Computed values

Within PBEsol ΔSCF on HSE06 geometries, an O atom (bonded to 1 Al at 1.82 Å and 2 Zr at 2.05 to 2.18 Å; 1.7 Å from the defect's centre; 1.3 Å into the amorphous ZrO2 from the interface) at an O vacancy (charge +1; spin moment 1 μB; 1.7 Å into the amorphous ZrO2 from the interface) in a stack of all-amorphous ZrO2-on-Al2O3 stack (remark: atoms' shifts narrowly missed their lab check; one small model of the interface; includes a wider rearrangement of the stack; the carrier is trapped on other atoms nearby) is found to have an initial-state part of the O 1s shift (relative to the mean line inside the amorphous ZrO2 without the defect) of 0.10 eV and a final-state (screening) part of the O 1s shift (relative to the mean line inside the amorphous ZrO2 without the defect) of 0.25 eV. Within scalar-relativistic LDA, a single gas-phase pair of neutral V and Tl atoms (for the lowest-energy unrestricted determinant found) (remark: unlike r2SCAN's) is found to have a net number of unpaired spins (1.1 Å apart) of 2 and a net number of unpaired spins (1.3 Å apart) of 4. Within optB88-vdW on rev-vdW-DF2 geometries, an ordered monolayer of the phosphonic acid C4H11O3P (R-PO(OH)2 → RPO3H* + H*, R = butyl, H* on a surface anion) on clean (001) surface of monoclinic WO3 (3.69 molecules/nm², 2 per cell) (remark: not checked against measurements; protons moved, so the layer isn't quite the equation's product) is found to have a reaction energy per molecule (from the uncoated surface and the gas, negative if favourable) of -2.46 eV. Zr5InPb3 intermetallic (space group P63/mcm, No. 193) (geometry optimized at the r²SCAN level) was studied in r2SCAN, where its product ρλ of resistivity and mean free path (constant mean free path, along a) equals 37.6 ×10⁻¹⁶ Ω m², its product ρλ of resistivity and mean free path (constant mean free path, along c) equals 14.5 ×10⁻¹⁶ Ω m² and its product ρλ of resistivity and mean free path (constant mean free path, from the conductivity's mean over directions) equals 24.6 ×10⁻¹⁶ Ω m². Within r²SCAN-D4//ωB97X-D3(BJ), the gas-phase dissociative ionization e⁻ + In(PH3) → In⁺ + PH3 + 2 e⁻ (remark: not checked against measurements) is found to have a thermochemical threshold energy at 0 K of 6.11 eV. Li on Si's site in 4H-SiC (space group P63mc) (4H polytype, quasi-cubic (k) Si site, neutral, 3 unpaired electrons, 1e20 defects/cm³, averaged over directions) was studied in PBEsol (partly with r²SCAN force constants) + T-matrix and Boltzmann transport (remark: the same calculation in r2SCAN missed its lab check; leaves out scattering by the defect's spin or reorientation; the change in the bonds probably reaches beyond the atoms calculated; from a small supercell, whose images affect the defect strongly), where its lattice thermal conductivity at 200 K equals 289 W/(m K), its lattice thermal conductivity at 400 K equals 133 W/(m K) and its lattice thermal conductivity at 600 K equals 91.9 W/(m K). Within r²SCAN+rVV10 on rescaled rev-vdW-DF2 geometries, substitutional B at the Rh site 4.3 Å below the Al/Rh-terminated RhAl(110) surface (remark: the same calculation in rev-vdW-DF2 missed its lab check on pure metals) is found to have a substitution energy (B taken from gaseous BH3 minus 3/2 H2, Rh returned to solid Rh) of 3.83 eV. An O atom (neighbours Ga at 1.91 Å (which has 5 O), Ga at 1.92 Å (5 O), Zn at 1.94 Å (4 O); 2.79 Å from the defect) at an O vacancy holding one H (charge +1; as H on metal; the missing O was bonded to 1 Ga and 3 Zn; nearest metals Ga at 1.8 Å, Zn at 1.9 Å, Zn at 2.9 Å, Zn at 3.1 Å and Ga at 3.3 Å) in a-InGaZnO4 model prepared by cooling at 3 K/ps was studied in HSE06 on r²SCAN geometries (remark: such values missed their lab check; a learned potential made the glass; includes a lasting rearrangement of the glass), where its quadrupole coupling C_Q of ¹⁷O equals 4.85 MHz and its field-gradient asymmetry η equals 0.53. Within RPBE-D3//r²SCAN+rVV10, SiH(NMe2)3 adsorbed on bare bixbyite Y2O3(111) (undissociated, 0.52 molecules/nm²) (remark: not checked against measurements; at best metastable, as a reacted form is lower in r2SCAN+rVV10) is found to have an adsorption energy (negative if bound) of -1.47 eV. the gas-phase dissociative ionization e⁻ + MoO2(acac) → MoO2⁺ + acac + 2 e⁻ (acac: acetylacetonato) was studied in B2GP-PLYP-D3(BJ)//ωB97X-D3(BJ) (remark: not checked against measurements; spin-contaminated), where its thermochemical threshold energy at 0 K equals 13.98 eV. the aqueous cleavage of the Si-O bond of Si(OSiH3)F2-OSiH3 (a cluster model of SiO2) by HF2⁻ (3 further explicit waters, etchant at 1 mol/L, associative path) was studied in ωB97M-V/SMD//B3LYP-D4 (remark: this method missed its lab check; in ωB97M-V/SMD it lies below a neighboring minimum, so is no barrier from that side), where its Gibbs energy of the first transition state relative to the separated reactants (Si-F forms, 25 °C) equals 22.0 kJ/mol. An In atom (bonded to 6 O; to 7 O without the defect; 3.85 Å from the defect) at an O vacancy (charge +2; the missing O was bonded to 2 In and 1 Ga; nearest metals Ga at 1.9 Å, In at 2.2 Å, In at 2.2 Å, In at 3.4 Å and In at 3.8 Å) in amorphous mixed oxide of indium, gallium and zinc in the atomic proportions 3:1:1 was studied in r2SCAN (remark: not checked against measurements; a learned potential made the glass; includes a lasting rearrangement of the glass; without the cell's charged background, about 0.2 eV higher per unit of positive charge; with the core hole its sign may differ), where its initial-state In 1s binding-energy shift (relative to its element's mean in the defect-free film) equals 0.46 eV and its initial-state In 1s binding-energy shift (relative to the same atom without the defect) equals 0.10 eV.